Simulation summary

* Sc4AsTe4 [I4/m, #87]: vdW-DF-C09 (remark: doubtful: it includes the strain energy of another functional's geometry) formation enthalpy -1.2 eV atom⁻¹
* Ca6Bi2O [Fm-3m, #225]: r2SCAN formation enthalpy -1.2 eV atom⁻¹
* CdInSbS [R3m, #160]: HSE06 (remark: doubtful: it includes the strain energy of another functional's geometry) formation enthalpy -0.4 eV atom⁻¹
* SrCa2Al4O9 [R32, #155]: MACE-MPA-0+D3(BJ) (machine-learned potential) formation enthalpy -3.2 eV atom⁻¹
* B2 ScAs: PET-OMat-S (machine-learned potential) formation enthalpy -0.9 eV atom⁻¹; vs experiment: ScAs (NaCl type, Fm-3m): formation enthalpy -272.7 kJ/mol (298 K)
* Y5Ti3N8 [I4/mmm], C2/m order with 58% unlike pairs: r2SCAN+SOC (remark: doubtful: it includes the strain energy of another functional's geometry) formation enthalpy -1.8 eV atom⁻¹
* Rb3AgNa2Li2Te4 [Fmm2, #42]: SCAN (remark: doubtful: it includes the strain energy of another functional's geometry) formation enthalpy -0.9 eV atom⁻¹
* CoV3P4 [Pm, #6]: r2SCAN formation enthalpy -0.7 eV atom⁻¹
* Zn2HgTe3 [P1, #1]: PBEsol formation enthalpy -0.2 eV atom⁻¹
* Ag4InSn2Sb [I4/mmm]: GAM formation enthalpy 0.3 eV atom⁻¹
* Y2Hf2Rh3 [R-3m]: TM (remark: doubtful: it includes the strain energy of another functional's geometry) formation enthalpy -0.7 eV atom⁻¹
* HfSbS4 [C2/m, #12]: HSE06+D3(BJ) (remark: doubtful: it includes the strain energy of another functional's geometry) formation enthalpy -1.0 eV atom⁻¹
* Ag2Cu3NiSn2 [Pm, #6]: LDA (remark: doubtful: it includes the strain energy of another functional's geometry) formation enthalpy 0.1 eV atom⁻¹
* SnMoS2Se2 [P-3m1, #164]: RPA@r2SCAN (remark: doubtful: it includes the strain energy of another functional's geometry) formation enthalpy -0.5 eV atom⁻¹
* AgCd2GaSe4 [Cm]: r2SCAN formation enthalpy -0.6 eV atom⁻¹
* Ge3Sn6C [R3m, #160]: mBEEF (remark: doubtful: it includes the strain energy of another functional's geometry) formation enthalpy 0.4 eV atom⁻¹
* Ta6NiPt [Pm-3, #200]: LDA formation enthalpy -0.3 eV atom⁻¹
* La2YAlO6 [I4/m, #87]: r2SCAN formation enthalpy -3.7 eV atom⁻¹
* Mo5Cr [C2/m, #12]: PBEsol formation enthalpy 0.0 eV atom⁻¹
* zinc-blende SiSn: PBEsol formation enthalpy 0.1 eV atom⁻¹
* HfNbSnS6 [P-31m, #162]: HSE06+D3(BJ) (remark: doubtful: it includes the strain energy of another functional's geometry) formation enthalpy -1.1 eV atom⁻¹
* Hf2ZrSiC4 [P3m1, #156], P3m1 order with 10% unlike pairs: rVV10 (remark: doubtful: it includes the strain energy of another functional's geometry) formation enthalpy -0.2 eV atom⁻¹
* C8H6O2 [P2_1/c, #14]: rVV10 formation enthalpy -0.2 eV atom⁻¹
* Ti5Ir [Cmmm, #65]: MS-B86bl (remark: doubtful: it includes the strain energy of another functional's geometry) formation enthalpy -0.3 eV atom⁻¹
* Cd5Pb3S7Te [Cm]: WC (remark: doubtful: it includes the strain energy of another functional's geometry) formation enthalpy -0.5 eV atom⁻¹
* Rb2SiSb2 [Ibam, #72]: rSCAN (remark: doubtful: it includes the strain energy of another functional's geometry) formation enthalpy -0.4 eV atom⁻¹
* Fe2Se3 [R-3, #148], spins ferromagnetic: OFR2 (remark: doubtful: it includes the strain energy of another functional's geometry) formation enthalpy -0.3 eV atom⁻¹
* NaAuTeSe2 [C2/c, #15]: PBEsol formation enthalpy -0.3 eV atom⁻¹
* Cr4Zn2CAs [P-3m1, #164]: PBEsol formation enthalpy 0.1 eV atom⁻¹
* Pd12Ag3Sn [P4/mmm, #123]: MACE-MPA-0 (machine-learned potential) formation enthalpy -0.1 eV atom⁻¹
* NbMoWReSe8 [Pmm2, #25]: vdW-DF formation enthalpy -0.5 eV atom⁻¹
* InGa2BSb4 [P-4m2, #115]: PBEsol formation enthalpy 0.2 eV atom⁻¹